Calculated properties

hybrid DFT (HSE06) predicts that the C–C complex (C<sub>O</sub>–C<sub>O</sub>) in m-zirconium dioxide (charge -1, spin 1/2, on the O site with 4 Zr at a mean 2.21 Å and the O site with 3 Zr at a mean 2.09 Å, about C1 symmetry, nucleus: Zr with 5 O at 2.04 to 2.51 Å and 2 C at 2.14 to 2.18 Å, 2.18 Å from the atom with the most spin) (remark: hardly checked against measurements for such a metal; this charge is never the stable one; much of the isotropic part may be the PAW potential's error; the isotropic part is numerically unsure by about 3 MHz; the orbital term is left out, and may be large; the isotropic part lacks core polarization) has a ⁹¹Zr principal hyperfine coupling constant of smallest magnitude of 8.48 MHz, a ⁹¹Zr principal hyperfine coupling constant of intermediate magnitude of 8.52 MHz and a largest-magnitude principal value of the ⁹¹Zr hyperfine tensor of 10.6 MHz.